Calculated properties

Within r2SCAN, SrSnF6 (space group P312) (+3.6% shear strain between [11-20] and [1-100]) (remark: without LO-TO splitting) is found to have a highest zone-center phonon of 589 cm-1.
Within LDA, magnesium silicon arsenide (space group No. 33) is found to have a formation energy of -0.30 eV/atom.
Within LDA, In4GaP4Sb (space group Imm2) (remark: doubtful: the gap is so narrow that the bands may be crossed or inverted) is found to have a calculated smallest direct gap of 0.079 eV.
MoNbSe₃Te (space group No. 156) was studied in r²SCAN+D3(BJ), where its volume equals 22.4 Å³/atom.
Zn₂Cd₂S₃Te (space group No. 160) was studied in PET-OMAD-S+D3(BJ) (machine-learned potential), where its elastic constant C44 equals 13.32 GPa, its Poisson's ratio (Hill average) equals 0.367, its longitudinal speed of sound in a polycrystal equals 4.094 km/s, its transverse speed of sound in a polycrystal equals 1.875 km/s and its elastic Debye temperature equals 220.9 K.
Within PET-OMAD-S (machine-learned potential), Rb₂SnMg₂Te₄ (rubidium tin magnesium telluride) (space group No. 12) (remark: without LO-TO splitting) is found to have a highest zone-center phonon of 287 cm-1.
Ta₄CoP (tantalum cobalt phosphide) (space group No. 97) was studied in TM, where its density of states within about 0.2 eV of the Fermi level equals 0.494 states/eV per atom.
PtSi₄C₄Sn (space group No. 156) (under biaxial strain of +1% in the (112̄0) plane) was studied in r2SCAN, where its strain normal to the (11-20) plane equals -0.558 %.
intermetallic Sr₃ZnIn₂ (space group No. 123) (in the unit cell of Sr₃MgIn₂) was studied in rev-vdW-DF2, where its density of states within about 0.2 eV of the Fermi level equals 0.672 states/eV per atom.
SrMoF6 (space group P312) was studied in LDA, where its magnetic moment equals 0.25 μB/atom.
Within HSE06, palladium selenate (space group No. 15) is found to have a calculated smallest direct gap of 3.463 eV.
Within HSE06, Cu₄SnSb (copper tin antimonide) (space group No. 123) is found to have a formation energy of 0.05 eV/atom.
intermetallic Ti₅Ir₃ (space group No. 123) was studied in PBEsol (remark: without LO-TO splitting), where its highest zone-center phonon equals 338 cm-1.
monocalcium aluminate (space group No. 11) (+1.2% [100] uniaxial strain) was studied in rigid-ion Morse (force field), where its energy relative to the unstrained cell equals 1.472 meV/atom and its uniaxial stress, positive in tension equals 3.805 GPa.
intermetallic SrMg₂Bi₂ (space group No. 139) (under biaxial strain of +2% in the (001) plane) was studied in GW (G0W0@r²SCAN) (remark: doubtful: the step to a band edge, which was taken from another method's bands, may not hold here), where its calculated smallest direct gap equals 0.524 eV.
GaIn₂BSb₄ (space group No. 25) was studied in HSE06, where its formation energy equals 0.06 eV/atom.
InAlO3 (space group R3m) (at 3 GPa) was studied in r2SCAN, where its calculated smallest direct gap equals 3.245 eV.
NbAsP (space group No. 12) was studied in r2SCAN, where its lowest optical phonon at the zone centre (negative if imaginary) equals 145.0 cm⁻¹.
LiRbTeI₆ (space group No. 149) was studied in PBEsol, where its electron effective mass equals 1.92 m_e.
Li₄AgCl₅ (lithium silver chloride) (space group No. 160) was studied in PET-MAD-S 1.6 (machine-learned potential), where its volume equals 21.6 Å³/atom.
Within PET-OMat-S (machine-learned potential), CsLiZnSe₂ (cesium lithium zinc selenide) (space group No. 119) is found to have an elastic constant C44 of 12.31 GPa, a Poisson's ratio (Hill average) of 0.240, a longitudinal speed of sound in a polycrystal of 3.083 km/s, a transverse speed of sound in a polycrystal of 1.803 km/s and an elastic Debye temperature of 198.9 K.
Mg2Hg2Se3Te (space group P3m1) was studied in r2SCAN (remark: without LO-TO splitting), where its highest zone-center phonon equals 308 cm-1.
Co2Sn3Ge (space group Pn-3m) was studied in PBEsol, where its bulk modulus equals 114 GPa.
intermetallic Zr₄AgAl₃ (space group No. 139) was studied in r2SCAN, where its density equals 5.948 g/cm³, its mean distance to the nearest neighbour equals 2.984 Å, its lattice constant a equals 4.294 Å, its lattice constant c equals 16.77 Å and its mean distance from the Zr site to its 8 nearest neighbours equals 3.001 Å.